Computed values

[HSEsol] B₃As₂Sb (space group P3m1): calculated band gap = 1.3 eV
[PBEsol] AlIn3As2Sb2 (space group Fmm2): calculated band gap = 0.0 eV
[PBE] TiCoSi (space group P6̄2m), (101̄0) slab, 20.9 Å film: calculated band gap = 0.0 eV
[PBEsol] Ag₂LiCl₂Br (space group P3m1): calculated band gap = 1.6 eV
[rVV10] Sb₂SSeTe (space group P2₁/m), (010) slab, 6.1 Å film (remark: doubtful: the cell's symmetry or starting geometry may have kept it from a lower structure): calculated band gap = 0.0 eV
[AM05] TaV₂B₆ (space group R3̄m): calculated band gap = 0.0 eV
[PBEsol] Sc4Sb4Se8TeS3, sheet: calculated band gap = 1.1 eV
[HSE06@PBE] BiSbSTe₂, sheet: calculated band gap = 1.3 eV
[HSE06@PBE] Sb₄Se₅S (space group Pmn2₁), sheet, 1 layer: calculated band gap = 1.4 eV
[HSE06] GeTiO3 (space group R-3), sheet, 1 layer: calculated band gap = 2.7 eV
[PBE] HfTiTe₁₀ (space group Amm2), sheet, 1 layer: calculated band gap = 0.0 eV
[PBE0] galena (lead(II) sulfide) (space group Fm3̄m): calculated band gap = 1.5 eV; vs experimental value: band gap 0.41 eV (direct)